Simulation summary

crystal & symmetry & system & method & remark & result \\
\hline
cadmium(II) telluride & - & In_Cd–V_Te complex, charge -1, atom: In with 3 Te at 3.10 to 3.16 Å and 2 Cd at 3.66 Å, part of the defect & r2SCAN & the vacancy's electrons may be shared out unevenly & net Bader charge on In in the ground state 0.43 e \\
CuAu-I ordered In₀.₅Ga₀.₅As & - & Te_As–Zn_Ga complex, net charge 0 e, In/Ga ordering on alternate (001) planes, unlike the near-random real alloy & r2SCAN & - & Bader atomic charge at a single In site (distance to defect centre: 4.4 Å) 0.71 e; 2-atom average of the In net atomic charge (Bader) at 5.1 Å from the defect center 0.70 e; Bader atomic charge at a single Ga site (distance to defect centre: 5.2 Å) 0.68 e \\
tungsten monocarbide & P-6m2 & indium diffusion by exchange with a vacancy, on the W sublattice, in a pair with one W vacancy & r2SCAN & - & Q_B(In, TS) from Bader charge analysis 1.23 e; In magnetic moment at the saddle point 0 Bohr magnetons; saddle-point relaxation volume 5.3 Å3; minimum In-C distance at the transition state 2.28 Å; minimum In-W distance at the transition state 2.83 Å \\
gallium mononitride & - & B_Ga–In_Ga complex, charge 0, atom: In with 4 N at 2.10 to 2.14 Å, part of the defect & r2SCAN & - & net Bader charge on In in the ground state 1.54 e \\
hydroxylated α-Al2O3(0001), with 15.3 bridging OH per nm² & - & In atom (bonded to 3 N, and to O of the surface) of intact adsorbed In(NMe2)3, coverage 0.73 per nm² & r2SCAN on r2SCAN+rVV10 geometries & - & net Bader charge of the indium atom in the ground state 1.66 e; Bader charge of In with the core hole (hole charge included) 2.03 e; adsorbate Bader electron gain in the core-hole state (overstates charge transfer) 0.17 \\
pristine InP(110) & - & surface In atom (bonded to 3 P, and to N of the adsorbate; 0.3 Å below the adsorbate-free surface's top heavy atom) beside intact adsorbed SiMe3(NHSiMe3), adsorbate coverage of 0.68 per nm² & r2SCAN on r2SCAN+rVV10 geometries & - & net Bader charge of the indium atom in the ground state 0.97 e; Bader charge of In with the core hole (hole charge included) 1.12 e \\
trimolybdenum silicide & Pm-3n & indium diffusion by exchange with a vacancy, on the Mo sublattice, in a pair with one Mo vacancy & r2SCAN & - & Q_B(In, TS) from Bader charge analysis 0.28 e; In magnetic moment at the saddle point 0 Bohr magnetons; saddle-point relaxation volume 3.6 Å3; minimum In-Si distance at the transition state 2.72 Å; minimum In-Mo distance at the transition state 2.78 Å \\
monoclinic hafnium(IV) oxide & P2₁/c & F_O–In_Hf complex, charge -2, on the O site with 3 Hf at 2.04 to 2.14 Å, atom: In with 4 O at 2.13 to 2.70 Å, part of the defect & r2SCAN & - & net Bader charge on In in the ground state 0.96 e \\
clean (111) surface of copper & - & In atom (bonded to 3 C, and to 3 Cu of the surface) of intact adsorbed InCp, adsorbate coverage of 1.14 per nm² & r2SCAN on r2SCAN+rVV10 geometries & - & net Bader charge of the indium atom in the ground state 0.74 e; Bader charge of In with the core hole (hole charge included) 0.83 e; adsorbate Bader electron gain in the core-hole state (overstates charge transfer) 0.85 \\